Computed values

Calculations on Y substituting for Sc (YSc) in L12 Al3Sc with RPBE (remark: not checked against measurements) yield a relaxation volume of 8.2 Å³, a slope of the formation energy with tensile biaxial strain in the (001) plane of -67 meV/% and a slope of the formation energy with tensile strain under uniaxial stress along [100] of -27 meV/%.
With HSEsol, we obtain for Co on Ge's site in diamond-cubic Ge [Fd-3m] (in its lowest form at each charge) a relaxation volume (charge -1, Fermi level at the valence band top) of -3.0 Å³, a relaxation volume (charge -1, Fermi level at the conduction band bottom) of -10.8 Å³, a slope of the formation energy with tensile biaxial strain in the (001) plane (charge -1, Fermi level at the valence band top) of 18 meV/%, a slope of the formation energy with tensile strain under uniaxial stress along [110] (charge -1, Fermi level at the valence band top, minimum over orientations) of 9 meV/% and a slope of the formation energy with tensile strain under uniaxial stress along [110] (charge -1, Fermi level at the valence band top, maximum over orientations) of 9 meV/%.
Calculations on Hf substituting for Si (HfSi) in β-Si3N4 [P63/m, No. 176] (lowest-energy structure taken separately for each charge) with r2SCAN (remark: not checked against measurements) yield a relaxation volume (charge 0) of 12.2 Å³, a slope of the formation energy with tensile biaxial strain in the (001) plane (charge 0) of -250 meV/%, a slope of the formation energy with tensile strain under uniaxial stress along [100] (charge 0, minimum over orientations) of -122 meV/% and a slope of the formation energy with tensile strain under uniaxial stress along [100] (charge 0, maximum over orientations) of -47 meV/%.
Calculations on Y on Zr's site in rock-salt ZrN [Fm-3m] with RPBE (remark: not checked against measurements) yield a relaxation volume of 4.3 Å³, a slope of the formation energy with tensile biaxial strain in the (001) plane of -99 meV/% and a slope of the formation energy with tensile strain under uniaxial stress along [100] of -41 meV/%.
With r2SCAN, we obtain for Co on Al's site in wurtzite AlN [P63mc] (in its lowest form at each charge) (remark: not checked against measurements) a relaxation volume (charge 0) of 1.8 Å³, a slope of the formation energy with tensile biaxial strain in the (001) plane (charge 0) of -36 meV/%, a slope of the formation energy with tensile strain under uniaxial stress along [100] (charge 0, minimum over orientations) of -16 meV/% and a slope of the formation energy with tensile strain under uniaxial stress along [100] (charge 0, maximum over orientations) of -5 meV/%.
Calculations on a Li interstitial defect (Li_i) in anatase (TiO2) (minimum-energy geometry along the jump path) with r2SCAN (remark: not checked against measurements) yield a relaxation volume (charge +1, Fermi level at the valence band top) of 3.0 Å³ and a relaxation volume (charge +1, Fermi level at the conduction band bottom) of 2.5 Å³.
Calculations on substitutional Hf (HfAu) in Au with PBEsol (remark: this method missed its lab check) yield a relaxation volume of 2.9 Å³, a slope of the formation energy with tensile biaxial strain in the (111) plane of -20 meV/% and a slope of the formation energy with tensile strain under uniaxial stress along [100] of -2 meV/%.
Calculations on an O monovacancy paired with a H interstitial defect (V_O–H_i) in ordered Hf0.5Zr0.5O2 [Pc, No. 7] (ordered alloy, lowest-energy configuration for each charge state) with HSE06 (remark: not checked against measurements) yield a relaxation volume (charge -2, Fermi level at the valence band top) of 2.2 Å³ and a relaxation volume (charge -2, Fermi level at the conduction band bottom) of -1.3 Å³.
Calculations on Zn on Si's site next to interstitial Cu in diamond cubic Si [Fd-3m] (in its lowest form at each charge) with HSE06 yield a relaxation volume (charge 0) of 8.5 Å³, a slope of the formation energy with tensile biaxial strain in the (001) plane (charge 0, minimum over orientations) of -88 meV/%, a slope of the formation energy with tensile biaxial strain in the (001) plane (charge 0, maximum over orientations) of -54 meV/%, a slope of the formation energy with tensile strain under uniaxial stress along [110] (charge 0, minimum over orientations) of -60 meV/% and a slope of the formation energy with tensile strain under uniaxial stress along [110] (charge 0, maximum over orientations) of 10 meV/%.
With r2SCAN, we obtain for Ir substituting for Ni (IrNi) in NiSi [Pnma, No. 62] a relaxation volume (192-site supercell) of 5.8 Å³, a distance from the defect atom to the nearest Si atom of 2.34 Å and a Bader charge of the Ir defect atom of -1.93 e.
With HSE06, we obtain for interstitial S in monoclinic HfO2 [P21/c] (in the lowest form on its migration path) (remark: a rival form or path lies close; not checked against measurements) a relaxation volume (charge +2, Fermi level at the valence band top) of 10.0 Å³ and a relaxation volume (charge +2, Fermi level at the conduction band bottom) of 10.1 Å³.
With HSE06, we obtain for Sc on C's site in C [Fd-3m] (in its lowest form at each charge) (remark: the spin is unsure) a relaxation volume (charge +1, Fermi level at the valence band top) of 12.6 Å³, a relaxation volume (charge +1, Fermi level at the conduction band bottom) of 13.5 Å³, a slope of the formation energy with tensile biaxial strain in the (001) plane (charge +1, Fermi level at the valence band top, minimum over orientations) of -700 meV/%, a slope of the formation energy with tensile biaxial strain in the (001) plane (charge +1, Fermi level at the valence band top, maximum over orientations) of -628 meV/%, a slope of the formation energy with tensile strain under uniaxial stress along [110] (charge +1, Fermi level at the valence band top, minimum over orientations) of -484 meV/% and a slope of the formation energy with tensile strain under uniaxial stress along [110] (charge +1, Fermi level at the valence band top, maximum over orientations) of -209 meV/%.
With r2SCAN, we obtain for Cu substituting for Ga paired with an As monovacancy (CuGa–VAs) in GaAs (lowest-energy structure taken separately for each charge) a relaxation volume (charge +1, Fermi level at the valence band top) of 13.0 Å³, a relaxation volume (charge +1, Fermi level at the conduction band bottom) of 30.7 Å³, a slope of the formation energy with tensile biaxial strain in the (001) plane (charge +1, Fermi level at the valence band top) of -67 meV/%, a slope of the formation energy with tensile strain under uniaxial stress along [110] (charge +1, Fermi level at the valence band top, minimum over orientations) of -50 meV/% and a slope of the formation energy with tensile strain under uniaxial stress along [110] (charge +1, Fermi level at the valence band top, maximum over orientations) of -16 meV/%.
Calculations on C substituting for O paired with C substituting for O (CO–CO) in monoclinic Ga2O3 (lowest-energy structure taken separately for each charge) with DD-r2SCAN (remark: not checked against measurements) yield a relaxation volume (charge +2, Fermi level at the valence band top) of 8.7 Å³, a relaxation volume (charge +2, Fermi level at the conduction band bottom) of 23.0 Å³, a slope of the formation energy with tensile biaxial strain in the (001) plane (charge +2, Fermi level at the valence band top) of -49 meV/% and a slope of the formation energy with tensile strain under uniaxial stress along [100] (charge +2, Fermi level at the valence band top) of 60 meV/%.
With DD-r2SCAN, we obtain for Si substituting for La paired with an O monovacancy (SiLa–VO) in hexagonal La2O3 (lowest-energy structure taken separately for each charge) (remark: not checked against measurements) a relaxation volume (charge +2, Fermi level at the valence band top) of -0.6 Å³ and a relaxation volume (charge +2, Fermi level at the conduction band bottom) of 0.4 Å³.
With r2SCAN, we obtain for a P interstitial defect (P_i) in CoSi2 [Fm-3m, No. 225] (remark: a host atom left its site as it relaxed) a relaxation volume (192-site supercell) of 14.4 Å³, a distance from the defect atom to the nearest Co atom of 2.11 Å and a Bader charge of the P defect atom of -1.43 e.